Calculated properties

According to HSE06, SrPbTi2O6 (Pmm2) (at 16 GPa) has a theoretical bandgap of 3.22 eV. Measurements on Pb0.5Sr0.5TiO3 (alloy) find an optical gap of 3.55 eV (film). According to MACE-MPA-0 (machine-learned potential), the hafnium tantalum germanide HfTaGe2 (P4/mmm) (remark: without LO-TO splitting) has a highest phonon wavenumber at q = 0 (without LO–TO splitting) of 203 cm^-1. At the PBE+U level, the silver cobalt niobium oxide AgCoNbO4 (P4_322) shows a highest spin moment of any atom of 2.700 μB. At the PBE level, the yttrium indium gallium phosphide YIn2GaP4 (Pmm2) shows a ρ of 5.067 g cm⁻³, a mean nearest-neighbour (NN) spacing of 2.689 Å, an a of 3.893 Å, a lattice parameter b of 5.602 Å, a c of 7.696 Å and a ⟨d⟩ from the P site to its 6 NNs of 2.760 Å. According to RPBE, the Fe-Co-Pt-Ni compound FeCo2PtNi4 (P-4m2) has a net spin moment of 1.16 μB per atom. According to LDA, ordered Mo0.75W0.25S2 (Imm2) has a theoretical bandgap of 0.86 eV. According to r2SCAN+rVV10, ordered Zn0.25Cd0.75O (P-43m) ((001)-plane biaxial strain: -1%) has an atomic volume of 14.8 A^3/atom. At the WC level, the Co-Fe compound Co3Fe (Pm-3m) shows a mean density of states in a window of roughly ±0.2 eV centred on EF of 1.009 states/eV per atom, a mean Fermi velocity ⟨vF⟩ of 3.208 10⁵ m/s, a spin polarisation in the vicinity of the Fermi level of -65.97 % and a highest spin moment of any atom of 2.568 μB. At the SevenNet-l3i5 (machine-learned potential) level, ordered Mg0.5Zn0.5O (P3m1) (P3m1 ordering, 17% unlike pairs) shows a ΔEf of -2.03 eV per atom. According to LDA, the silver copper manganese arsenide AgCuMn2As2 (P-4m2) (in the AgCuMn2P2 lattice) has a net spin moment of 0.00 μB per atom. According to PBEsol, InVCSn (P3m1) (at 1.5 GPa) has an atomic volume of 19.0 A^3/atom. At the MACE-MPA-0 (machine-learned potential) level, the titanium vanadium molybdenum nitride Ti2V3MoN6 (P3m1) (5 GPa) shows an atomic volume of 9.1 A^3/atom. According to PET-OMat-S (machine-learned potential), MoRu3 (P63/mmc) has an atomic volume of 14.2 A^3/atom. According to rev-vdW-DF2, SbB7N8 (Amm2) has a ΔEf of -0.68 eV per atom. At the r²SCAN level, GaSb (gallium antimonide) (P6/mmm) shows a ρ of 6.606 g cm⁻³, a mean nearest-neighbour (NN) spacing of 2.887 Å, an a of 3.102 Å, a c of 5.774 Å and a ⟨d⟩ from the Ga site to its 8 NNs of 3.049 Å. When GaSb (cubic, F-43m) is measured, the density is 5.613 g/cm³ (298 K). According to PW91, the strontium tin hafnium oxide SrSnHf2O6 (P4/mmm) (4 GPa) has a theoretical Eg^dir of 3.105 eV.